First-principles data

Q: What does DD-PBE0 on HSE06 geometries give for As on Al's site in alpha-Al2O3 (space group R-3c) (charge -3, spin 1/2, about C1 symmetry, nucleus: O with 3 Al at 1.81 to 1.85 Å and 1 As at 1.99 Å, 1.99 Å from the atom with the most spin) (remark: this charge is never the stable one)?
A: The ¹⁷O isotropic hyperfine coupling constant is -51.7 MHz, the ¹⁷O axial hyperfine parameter b with A∥ = a + 2b is -10.7 MHz, the ¹⁷O quadrupolar coupling constant C_Q is -1.61 MHz and the Voronoi atomic spin population ρ is 0.072 electrons.

Task: estimate the RPBE on rescaled r2SCAN geometries result for an unsupported (100) film with a thickness of 0.72 nm, made of copper (space group Fm-3m) (4 atomic layers, with 7.8 O atoms/nm² adsorbed in an ordered layer on the top face, 300 K, current along [001]) (remark: not checked against measurements).
Answer: ballistic Landauer conductance per width 6.60 G₀/nm, ballistic conductance per unit cross-sectional area 0.696 ×10¹⁵ S/m², bulk-normalized ballistic conductance per area 0.663, electrical conductivity normalized to the bulk value for the same constant relaxation time 0.545 and ballistic conductance ratio G/G_clean (same crystallographic direction) 0.669